DFT results

IrPtCu₂Al₈ [C222], Si(Al) defect (next to 11 Al, 2 Cu and 2 Ir), 1 in 24 by DFT (PBE) => average DOS within approximately ±0.4 eV of the Fermi level 0.392 states/eV per atom
ordered PdGe₀.₂₅Si₀.₇₅ [Pm] by WC (remark: doubtful: the average over energy may be far from the value at the Fermi level itself, and can even change the other way) => average DOS within approximately ±0.4 eV of the Fermi level 0.279 states/eV per atom
GaAlNAs [Pmm2], C(N) defect, 25% C by DFT (PBE) => average DOS within approximately ±0.4 eV of the Fermi level 0.180 states/eV per atom
NaBa3N [P63/mmc], O substituting for N, 1 in 6 by PBE+D3(BJ) (remark: doubtful: the average over energy may be far from the value at the Fermi level itself, and can even change the other way) => average DOS within approximately ±0.4 eV of the Fermi level 0.818 states/eV per atom